First-principles data

Within r²SCAN, Zn2VSeO7 (P2_1, No. 4) is found to have a maximum site-projected spin moment of 0.340 Bohr magnetons. SnFe2F6 (P42/mnm) was studied in PBE+U, where its maximum site-projected spin moment equals 3.780 Bohr magnetons.